Simulation summary

r²SCAN ΔSCF on r²SCAN+rVV10 geometries run on (101) face of alpha-cristobalite SiO2 carrying 4.9 hydroxyls per square nanometre as single silanols, surface O atom (bonded to Si, and to Hf of the adsorbate; 0.3 Å below the adsorbate-free surface's top heavy atom) beside the adsorbed product of the step O-Hf(NEtMe)3* + N2H4 → O-Hf(NEtMe)2(NHNH2)* + HNEtMe (earlier: Hf(NEtMe)4 binds at O-H and loses NEtMe as HNEtMe), coverage 0.61 per nm² (remark: its lab check passed, but had no case like this; the product may have lower forms) finished: O 1s core-level binding energy (CLBE, from the surface's pre-adsorption vacuum level, aligned to one measured peak) = 536.54 eV, O 1s chemical shift referenced to the substrate's own O 1s line = -1.43 eV, initial-state component of the O 1s binding energy shift with respect to the substrate line = -0.76 eV, final-state contribution to the O 1s core-level shift relative to the substrate peak = -0.67 eV
HSE06 ΔSCF on r²SCAN+rVV10 geometries run on a-Al2O3 with OH coverage of 7.2 nm⁻², surface O atom (bonded to 2 Al, and to Ti of the adsorbate; 1.8 Å below the adsorbate-free surface's top heavy atom) beside intact adsorbed TiBr4, coverage 0.90 per nm² (remark: its lab check passed, but had no case like this; one small patch, and a learned potential made the glass; the surface is metastable, as it has a lower form; partly dissociated, with a bond stretched by over 18%; a bond of the surface opens) finished: O 1s core-level binding energy (CLBE, from the surface's pre-adsorption vacuum level, aligned to one measured peak) = 535.52 eV, O 1s chemical shift referenced to the substrate's own O 1s line = -0.48 eV
HSE06 ΔSCF on r²SCAN+rVV10 geometries run on a-HfO2 with OH coverage of 6.7 nm⁻², O atom (bonded to C and Al, and to Hf of the surface) of intact adsorbed AlMe2(OiPr), coverage 0.84 per nm² (remark: its lab check passed, but had no case like this; one small patch, and a learned potential made the glass) finished: O 1s core-level binding energy (CLBE, from the surface's pre-adsorption vacuum level, aligned to one measured peak) = 535.87 eV, O 1s chemical shift referenced to the substrate's own O 1s line = 1.52 eV